Within HSE06 hybrid DFT, In3Al2PAs4 (space group Imm2) is found to have a calculated electronic band gap of 1.39 eV.
A neutral vacancy on the Au sublattice (V_{Au}) (site 4 of 4) in Au4In3Sb3 (space group P3m1) (30-atom cell, from the pure elements) was studied in r2SCAN-L (remark: doubtful: it includes the strain energy of another functional's geometry), where its formation enthalpy equals 0.10 eV.
Within PET-OMat-S (machine-learned potential), Fe4CoGa2 (space group R-3m) is found to have a stiffness matrix element C44 of 59.40 GPa, a Poisson's ratio (Voigt–Reuss–Hill average) of 0.300, a polycrystalline P-wave velocity of 5.266 km/s, a polycrystalline transverse sound velocity of 2.816 km/s and a Debye temperature Θ_D from the average sound velocity of 409.6 K.
Within DFT (PBEsol), a neutral vacancy on the W sublattice (V_{W}) (site 2 of 2) in TiNbW2N4 (space group Pmm2) (32-atom cell, from the pure elements) is found to have a formation enthalpy of -0.87 eV.
A Sn dopant on a Bi site (Sn_{Bi}) (14-fold site) in Sr8Bi4OF2 (space group I4/mmm) (1 in 8) was studied in r2SCAN meta-GGA, where its length of lattice vector a equals 4.965 Å, its c equals 36.69 Å, its average distance from the dopant site to its 14 nearest neighbors equals 3.684 Å and its relative change in volume per atom equals 0.220 %.
Within HISS, an As dopant on a Si site (As_{Si}) in La3FeAl3Si2 (space group P31m) (1 in 6) is found to have an electronic DOS in a window of about ±0.4 eV centered on the Fermi energy of 0.255 states/eV per atom.
Within OFR2, SrPtAl3 (space group Fmm2) is found to have a volume of 20.5 Å³ per atom.
Fe5Co3Pd2 (space group P4/mmm) was studied in PET-OMat-S (machine-learned potential), where its volume equals 12.4 Å³ per atom.
The (10-10) surface plane of SrPtZn (space group P-62m) (6.3 Å film) was studied in DFT (PBEsol), where its electronic DOS in a window of about ±0.2 eV centered on the Fermi energy equals 0.331 states/eV per atom.
Co5RuGe2Si (space group Amm2) was studied in PBEsol+DMFT, where its maximum long-time d-shell magnetic moment in the paramagnetic phase equals 0.726 μ_B, its largest instantaneous d-shell magnetic moment equals 1.549 μ_B and its quasiparticle mass enhancement equals 1.995.
In3N2P (space group Cc) was studied in HISS, where its calculated widest DOS gap near the Fermi level E_F equals 0.792 eV and its calculated electronic gap between occupied and empty levels equals 0.792 eV.
A sheet of OsO2Cl2 (space group I4/mmm) (3 layers) was studied in DFT-LDA (remark: doubtful), where its vacuum work function equals 7.14 eV.
AgAuIn2O4 (space group P2/m) was studied in r2SCAN meta-GGA, where its harmonic mean of the directional hole effective masses equals 0.534 mₑ and its E_mix (ref. AgInO2 and AuInO2, both R-3m) equals -14.80 meV atom⁻¹.
Neutral interstitial Cs (Cs_{i}) in Cs2KMoF6 (space group Fm-3m) (30-atom cell) was studied in DD-PBE0, where its calculated widest DOS gap near the Fermi level E_F equals 3.362 eV, its calculated electronic gap between occupied and empty levels equals 1.636 eV, its total magnetic moment per cell equals 8 μ_B and its highest spin moment of any atom equals 2.001 μ_B.
Within DFT (PBEsol), Mn substituting for W (next to 8 W) in NbW3Mo2 (space group P4/mmm) (1 in 12) is found to have a substitutional energy of 0.66 eV.
The (10-10) surface plane of Al2GaB3N6 (space group P31m) (8.6 Å film) was studied in DFT-LDA, where its calculated electronic band gap equals 2.78 eV.